Calculated properties

When the N dopant at the O site of amorphous In-Zn-O with cation ratio In:Zn = 1:1 (O site, d(O–Zn) = 1.92, 1.96, 2.04 Å and d(O–In) = 2.21 Å in the defect-free cell) is calculated with HISS (remark: a learned potential made the glass; not checked against measurements, and a related check on crystals missed; one site in one model; includes a lasting rearrangement of the glass), the charge-state transition level (+1/-1) under the CBM is 0.44 eV and the charge-state transition level (+1/-1) referenced to the VBM is 2.40 eV.
We ran LAK on r2SCAN geometries on an O atom (bonded to 1 Ga and 3 Zn; 3.47 Å from the defect) at interstitial H (charge -1; as a hydroxyl; nearest metals Zn at 2.4 Å, Ga at 2.4 Å, Ga at 2.5 Å, In at 2.7 Å and Zn at 2.7 Å) in amorphous InGaZnO4 (cooled at 270 K/ps) (remark: such values missed their lab check; a learned potential made the glass; the structure isn't a minimum in HSE06; it may ionize in a larger cell; metals trap two of the electrons, and in HSE06 such forms are almost never as stable as charge +1) and found that its oxygen-17 quadrupolar coupling C_Q is 2.03 MHz.